solid Ti(C9H7)(NMe2)Cl2 (C9H7 has SMILES c1cc[c-]2cccc2c1), molecular crystal, space group P212121, 4 formula units per primitive cell
functional: rev-vdW-DF2
Ti-Cl bond length (avg.): 2.286 Å
Ti-N bond length (avg.): 1.881 Å
Ti-C bond length (avg.): 2.378 Å
shortest Cl···H contact between neighbouring molecules: 2.78 Å
shortest Cl···C contact between neighbouring molecules: 3.36 Å
shortest C···H contact between neighbouring molecules: 2.90 Å

solid Ti(C14H19)Cl3 (C14H19 has SMILES CC1=C(C)C(C)c2c1c(C)[c-](C)c2C), P212121 molecular crystal, primitive cell of 4 formula units
functional: rev-vdW-DF2
Ti-Cl bond length (avg.): 2.254 Å
Ti-C bond length (avg.): 2.357 Å
shortest C···H contact between neighbouring molecules: 2.70 Å
shortest H···H contact between neighboring molecules: 2.17 Å
shortest Cl···H contact between neighbouring molecules: 2.87 Å
shortest Ti···C contact between neighbouring molecules: 4.37 Å

solid Ti2(OiPr)6Cl2, molecular crystal, space group P43212, 4 formula units per primitive cell
functional: rev-vdW-DF2
Ti-Cl bond length (avg.): 2.335 Å
Ti-O bond length (avg.): 1.907 Å
mean bridged Ti-Ti distance: 3.211 Å
shortest H···H contact between neighboring molecules: 1.99 Å
shortest Cl···H contact between neighbouring molecules: 2.82 Å
shortest C···H contact between neighbouring molecules: 2.88 Å

solid Ti(C9H15N2)(C5H4tBu)Cl2 (C9H15N2 has SMILES CC(C)c1cc(C(C)C)[n-]n1), molecular crystal, sp. gr. C2/c, Z(primitive) = 4
functional: rev-vdW-DF2
Ti-Cl bond length (avg.): 2.296 Å
Ti-N bond length (avg.): 2.026 Å
Ti-C bond length (avg.): 2.371 Å
shortest Cl···H contact between neighbouring molecules: 2.66 Å
shortest C···H contact between neighbouring molecules: 2.66 Å
shortest H···H contact between neighboring molecules: 2.21 Å

solid Ti(C9H13)(C5H5)Cl2 (C9H13 has SMILES CCCCc1ccc[cH-]1), molecular crystal, space group Pna21, 4 formula units per primitive cell, hypothetical packing copied from the Zr analogue
functional: rev-vdW-DF2
Ti-Cl bond length (avg.): 2.364 Å
Ti-C bond length (avg.): 2.394 Å
shortest Cl···H contact between neighbouring molecules: 2.57 Å
shortest H···H contact between neighboring molecules: 2.17 Å
shortest C···H contact between neighbouring molecules: 2.76 Å
shortest Ti···Cl contact between neighbouring molecules: 4.36 Å